Li₁₀BaLa₄Al₄SiO₂₀ [Cm]
functional: PBE0
density: 4.43 g/cm³
energy above competing phases: 38 meV/atom

K₈Hg₂In₅VTe₁₆ [I4̄m2]
functional: r2SCAN+rVV10
density: 5.24 g/cm³
energy above competing phases: 36 meV/atom
cohesive energy: 2.88 eV/atom

Mg₆NiFeO₈ [Immm]
functional: r2SCAN+U
density: 4.29 g/cm³
energy above competing phases: 23 meV/atom

Cs₃BiO [P3₁]
functional: r2SCAN+rVV10
density: 5.20 g/cm³
energy above competing phases: 7 meV/atom
cohesive energy: 2.55 eV/atom

BaHfAs2 [R-3m]
functional: r²SCAN
density: 7.26 g/cm³
energy above competing phases: -26 meV/atom
cohesive energy: 4.81 eV/atom
states at Fermi level: 0.12 per eV per atom

Sr23Zr4GeO32 [Cm]
functional: PBE0
density: 4.73 g/cm³
energy above competing phases: 40 meV/atom

LiCuP₂O₆ [C2/c]
functional: r²SCAN
density: 3.46 g/cm³
energy above competing phases: 67 meV/atom
cohesive energy: 4.99 eV/atom

Al₂Nb₃SeI₁₃ [P1]
functional: r2SCAN+rVV10
density: 4.84 g/cm³
energy above competing phases: 20 meV/atom
cohesive energy: 3.32 eV/atom

PdPtSe2 [Pmna]
functional: r²SCAN
density: 8.77 g/cm³
cohesive energy: 4.08 eV/atom
states at Fermi level: 0.095 per eV per atom

Mg₂HgAs₂ [Ibca]
functional: r²SCAN
density: 5.43 g/cm³
energy above competing phases: 97 meV/atom
cohesive energy: 2.36 eV/atom

Cs₂HgSnS₄ [P2₁/c]
functional: r2SCAN+rVV10
density: 4.51 g/cm³
cohesive energy: 3.16 eV/atom

Gd₂₅Rh₅₃ [P6̄m2]
functional: r²SCAN
density: 11.31 g/cm³
energy above competing phases: 5 meV/atom
cohesive energy: 5.69 eV/atom
states at Fermi level: 0.55 per eV per atom

CaTh2Ge2 [P4/mbm]
functional: r²SCAN
density: 8.01 g/cm³
cohesive energy: 5.07 eV/atom
states at Fermi level: 0.39 per eV per atom

TaMoO₄ [Cmmm]
functional: r²SCAN
density: 7.97 g/cm³
energy above competing phases: 71 meV/atom
cohesive energy: 6.68 eV/atom

Cu₂NiSi [P4/nmm]
functional: r²SCAN
density: 7.92 g/cm³
energy above competing phases: 61 meV/atom
cohesive energy: 4.47 eV/atom
states at Fermi level: 0.40 per eV per atom

SrTa2O6 [P4/m]
functional: r²SCAN
density: 7.45 g/cm³
energy above competing phases: 50 meV/atom
cohesive energy: 7.11 eV/atom

Zr₅C₄ [C2/m]
functional: r²SCAN
density: 6.37 g/cm³
energy above competing phases: 8 meV/atom
cohesive energy: 7.50 eV/atom
states at Fermi level: 0.25 per eV per atom

Sc₃B₄Br [P6̄m2]
functional: r²SCAN
density: 4.30 g/cm³
energy above competing phases: 80 meV/atom
cohesive energy: 5.73 eV/atom
states at Fermi level: 0.30 per eV per atom

Sc₂Pt₁₁Bi₄ [Amm2]
functional: r²SCAN
density: 14.71 g/cm³
energy above competing phases: 33 meV/atom
cohesive energy: 5.32 eV/atom
states at Fermi level: 0.39 per eV per atom

ZnMoTeO₆ [P2₁2₁2]
functional: r²SCAN
density: 5.37 g/cm³
energy above competing phases: 4 meV/atom
cohesive energy: 4.61 eV/atom
experimental value: density = 5.412 g/cm³ (orthorhombic, from X-ray cell)

MnHf₂₉N₄₀ [C2/m]
functional: r²SCAN
density: 10.57 g/cm³
energy above competing phases: 23 meV/atom
cohesive energy: 7.22 eV/atom

Sr₂BiVO₆ [Cmc2₁]
functional: r²SCAN
density: 5.33 g/cm³
energy above competing phases: -1 meV/atom
cohesive energy: 5.44 eV/atom

Nb₂TeBr₃ [P1̄]
functional: r2SCAN+D4
density: 5.85 g/cm³

Ni₇Pt₅ [P2]
functional: r²SCAN
density: 14.91 g/cm³
energy above competing phases: 23 meV/atom
cohesive energy: 5.18 eV/atom
states at Fermi level: 0.78 per eV per atom